Simulation summary

crystal  space group  case  method  remark  result
Sc<sub>6</sub>AsS<sub>4</sub>  Cmcm  (130) face, outermost layer a half layer of ScAs, subsurface Sc  DFT (r2SCAN)  -  mean of the two principal surface stresses (tension positive) 1.6 N/m
Ba<sub>3</sub>Bi<sub>2</sub>P<sub>4</sub>O<sub>16</sub>  C2/c  (20-1) face, outermost layer BiO, subsurface 3 O, from the bulk band edges  DFT (r2SCAN)  -  ionisation energy 6.76 eV
Ba<sub>0.75</sub>Sr<sub>1.25</sub>SiO<sub>4</sub>  Pnma  disordered solid solution  DFT (r2SCAN)  -  mean atomic volume 14.8 A^3/atom
calcium platinum germanide CaPtGe<sub>2</sub>  Cmcm  (010) face, outermost layer a half layer of Ca, subsurface Ge  DFT (r2SCAN)  -  outward shift δz of outer Ca atoms with respect to mid-slab -0.30 angstrom
MgCdTe2  Pmc21  In on Cd's site  DD-RSH-CAM  further charges may be stable  (1+/1-) CTL above the VBM 2.30 eV; (1+/1-) CTL below the CBM 0.67 eV
SmAgSi  P-62m  (10-10) surface, ending in half a plane of Ag over SmAgSi  DFT (r2SCAN)  -  E<sub>vac</sub> − E<sub>F</sub> 3.51 eV
anatase titanium dioxide  -  complex formed by an yttrium dopant on a titanium site and an yttrium dopant on a titanium site (YTi–YTi)  DFT (r2SCAN)  the host may rearrange around Y_Ti–Y_Ti(+2); the host may rearrange around Y_Ti(+1)  binding energy (Y<sub>Ti</sub><sup>•</sup> + Y<sub>Ti</sub><sup>•</sup> -> (Y<sub>Ti</sub>-Y<sub>Ti</sub>)<sup>••</sup>, positive means attraction) -0.18 eV
calcium cadmium tin selenide CaCdSn<sub>2</sub>Se<sub>4</sub>  P2/m  selenium monovacancy (VSe), 2m site (0.26, 0, 0.76), most favorable growth conditions for the defect  r2SCAN+rVV10 with HSE06 band edges  -  defect formation energy E^f for a mid-gap Fermi level 1.17 eV
La-Zn-Sn compound LaZnSn  P6<sub>3</sub>/mmc  (10-14) face, outermost layer Zn, subsurface Sn, Sn, Zn and 4 La  DFT (r2SCAN)  -  outward shift δz of outer Zn atoms with respect to mid-slab -0.57 angstrom
Ga<sub>0.969</sub>B<sub>0.031</sub>P  F-43m  disordered solid solution  hybrid DFT (HSE06)  -  computed electronic band gap E<sub>g</sub> with SOC included 2.19 eV; lowest direct bandgap E<sub>g</sub>^dir at the computed k-points 2.84 eV; computed band-gap bowing 0.98 eV
lautite (CuAsS)  Pnma  neutral Cu vacancy, Cu-rich  DFT (r2SCAN)  -  defect formation energy 0.40 eV
c-silicon  -  complex formed by an interstitial cobalt atom and a substitutional zinc dopant (Co<sub>i</sub>–Zn<sub>Si</sub>)  hybrid DFT (HSE06)  -  binding energy (p-type limit, E<sub>F</sub> = E<sub>v</sub>, positive means attraction) 0.80 eV; binding energy (E<sub>F</sub> = E<sub>v</sub> + E<sub>g</sub>/2, positive means attraction) 1.24 eV; binding energy (n-type limit, E<sub>F</sub> = E<sub>c</sub>, positive means attraction) 1.24 eV; binding energy (neutral pair from neutral constituents, positive means attraction) 1.81 eV
Sr-La-Ga compound SrLaGa<sub>3</sub>  Cmcm  (130) face, outermost layer La, subsurface Ga  DFT (r2SCAN)  -  E<sub>vac</sub> − E<sub>F</sub> 2.99 eV
Mg-Cu-Al compound MgCuAl<sub>2</sub>  Cmcm  neutral copper monovacancy (VCu), copper chemical potential at its upper limit  DFT (r2SCAN)  -  formation energy without structural relaxation 1.34 eV; change in net magnetisation 0.0 μ_B
Sr<sub>3</sub>P<sub>3</sub>N<sub>7</sub>  P2/c  neutral strontium monovacancy (VSr), lattice site 2e, (x, y, z) = (0, 0.04, 0.25), at the Sr-rich chemical potential  DFT (r2SCAN)  -  formation energy without structural relaxation 7.49 eV
wurtz-stannite MgCu<sub>2</sub>SiS<sub>4</sub>  -  magnesium-on-silicon antisite defect (MgSi)  r2SCAN with HSE06 band edges  -  (0/1-) CTL above the VBM 0.18 eV; (0/1-) CTL below the CBM 2.89 eV; (1-/2-) CTL above the VBM 0.64 eV; (1-/2-) CTL below the CBM 2.42 eV
lithium tetrabromogallate  P2<sub>1</sub>/c  (010) face, outermost layer Li, subsurface Br, from the bulk band edges  hybrid DFT (HSE06)  -  conduction band minimum below the vacuum level 3.22 eV
InAsSe<sub>3</sub>  Cmc2<sub>1</sub>  cerium dopant on an indium site (CeIn), under the most favorable growth conditions for the defect  r2SCAN+rVV10 with HSE06 band edges  further charges may be stable  defect formation energy E^f for a mid-gap Fermi level 1.06 eV
C<sub>8</sub>H<sub>10</sub>K<sub>4</sub>O<sub>13</sub>  C2  (20-1) face, outermost layer K, subsurface KO, from the bulk band edges  r2SCAN+rVV10  -  conduction band minimum below the vacuum level 0.53 eV
Y-Au-Bi compound Y<sub>3</sub>Au<sub>3</sub>Bi<sub>4</sub>  I-43d  yttrium monovacancy (VY), under the most favorable growth conditions for the defect  r2SCAN+rVV10 with HSE06 band edges  further charges may be stable  defect formation energy E^f for a mid-gap Fermi level 1.62 eV
Ba2B4Se13  P21/c  B vacancy, site 4e at 0.48 0.73 0.4  r2SCAN with HSE06 band edges  further charges may be stable  (1+/0) CTL above the VBM 0.70 eV; (1+/0) CTL below the CBM 1.55 eV; (0/1-) CTL above the VBM 1.06 eV; (0/1-) CTL below the CBM 1.19 eV; (1-/2-) CTL above the VBM 1.72 eV; (1-/2-) CTL below the CBM 0.53 eV
orthorhombic zinc tantalate  -  tungsten dopant on a tantalum site (WTa), Wyckoff site 4c, atomic coordinates 0, 0.44, 0.25  hybrid DFT (HSE06)  further charges may be stable  (1+/0) CTL above the VBM 3.70 eV; (1+/0) CTL below the CBM 0.95 eV
As2Se3  C2/m  Ge on As's site, site 4i at 0.3 0 0.86, in the growth that favours it most  r2SCAN+rVV10 with HSE06 band edges  -  energy of formation for net charge +1 with the electron chemical potential at the VBM 0.15 eV; energy of formation for net charge 0 with the electron chemical potential at the VBM 0.57 eV; energy of formation for net charge -1 with the electron chemical potential at the VBM 1.06 eV
half-Heusler BiCoZr  -  (111) face, outermost layer Bi, subsurface Co and, on the other side, outermost layer Zr, subsurface Co  DFT (r2SCAN)  -  mean specific surface energy 1.69 J/m2; mean direction-averaged surface stress (tensile positive) 1.8 N/m